| Compound | Space group | Method | Remark | Result |
|---|---|---|---|---|
| MgTiMoO6 | P42nm | DFT-r2SCAN | signs depend on the cell's orientation | second-harmonic generation coefficient d33 11.4 pm/V; second-harmonic generation coefficient d31 -7.13 pm/V |
| Sr2Ti6O11N2 | Cm | DFT-r2SCAN | - | αe 5.76; hole Fröhlich coupling constant 5.76; effective longitudinal optical phonon frequency 74 meV |
| TaO(AsO4) | Pnma | DFT-r2SCAN | has imaginary modes; without LO-TO splitting | highest-frequency Γ mode without LO–TO splitting 1080 cm-1 |
| ZnSc4N3 | P6_3/mmc | DFT-r2SCAN | - | formation energy -1.67 eV atom⁻¹ |